DFT results

## adsorbed N<sub>2</sub> on Mo(111)
detailed balance with unit sticking on optB88-vdW//rev-vdW-DF2 results
remark: the same calculation in rev-vdW-DF2 missed its lab check on binding energies
log10 of the rate constant for desorption in s⁻¹ at 200 °C: 3.2
log10 of the rate constant for desorption in s⁻¹ at 300 °C: 5.4
log10 of the rate constant for desorption in s⁻¹ at 400 °C: 7.0

## HCHO adsorbed on Ru(0001)
detailed balance with unit sticking on RPBE//rev-vdW-DF2 results
remark: the same calculation in rev-vdW-DF2 missed its lab check on binding energies
log10 of the rate constant for desorption in s⁻¹ at 200 °C: 11.7
log10 of the rate constant for desorption in s⁻¹ at 300 °C: 12.6
log10 of the rate constant for desorption in s⁻¹ at 400 °C: 13.2